Calculated properties

Task: estimate the r2SCAN result for In2Po4Ra (I422) (temperature: 300).
Answer: lattice thermal conductivity along c at 300 K by the Boltzmann equation in r2SCAN 1.20 W/(m K)

Task: estimate the r2SCAN+rVV10 result for Cs4SeSnTe2 (Cm) (temperature: 300).
Answer: lattice thermal conductivity along c at 300 K by the Boltzmann equation in r2SCAN 0.25 W/(m K)